Calculated properties

compound	symmetry	case	theory	remark	result
P2WO8	No. 12	-	LDA	-	calculated widest gap near the Fermi level 2.115 eV; calculated gap between filled and empty levels 2.115 eV
CoCaF5	No. 15	neutral F vacancy (site 3 of 3), 28-atom supercell	r²SCAN	not the ground state	largest shift of a host atom 0.405 Å
Ga4RhSc5	No. 123	(101) surface, d_slab = 12.9 Å	HSE12	-	work function 3.39 eV
InCuTe2	No. 160	neutral antisite Te on the In sublattice, 28-atom supercell	HSE06	-	density of states within about 0.4 eV of the Fermi level 0.217 states/eV per atom